DFT results

With DFT-r2SCAN, we obtain for CaMn2As2 in I4/mmm a volume of 20 Å³ per atom. Calculations on cubic RbPtF3 in Pm-3m with r²SCAN linear response, Monte Carlo yield a Néel temperature by linear response of 795 K. Calculations on NaMgCd3P3 in P21/m with DFT-PBEsol yield an energy of formation of -0.3 eV per atom. With r²SCAN+rVV10, we obtain for rhombohedral Li4CoO2F3 in R-3m an energy of formation of -2.6 eV per atom. Calculations on rhombohedral erbium iodide (ErI3) in R-3 with r²SCAN+rVV10 yield an energy of formation of -1.6 eV per atom. When it is measured, the formation enthalpy is -146.5 kcal/mol (298 K). Calculations on La2ZnO4 in I4/mmm with DFT-HSE06 yield a computed band gap of 2.1 eV. With PBEsol+DMFT at 600 K, paramagnetic, we obtain for tetragonal Fe4ZrN5 in I-4 (double counting: following, kelvin: 600) a paramagnet's gap by DMFT of 0.0 eV, a paramagnet's largest lasting local moment along one axis by DMFT of 4.0 μB and a largest instantaneous local moment along one axis by DMFT of 4.06 μB. With DFT-PBE, we obtain for Hf3Ga11 in P4/mmm a density of 8.69 g/cm³, an energy above competing phases of 23 meV/atom, a cohesive energy of 3.74 eV/atom and a states at Fermi level of 0.36 per eV per atom. With DFT-PBE, we obtain for tetragonal magnesium cyanamide (MgCN2) in I-42d a shear modulus of 139 GPa and a Young's modulus of 349 GPa. With DFT-r2SCAN, we obtain for tetragonal sodium tetrafluoroaurate (NaAuF4) in P42/m a net moment of 0.0 μB per atom. With GW (G₀W₀@HSE06), we obtain for rhombohedral K3P7 in R3m (start: HSE06) a computed band gap of 3.7 eV. With r²SCAN+U+rVV10, we obtain for orthorhombic Sr7Cr2H2O9 in Immm a volume of 14 Å³ per atom.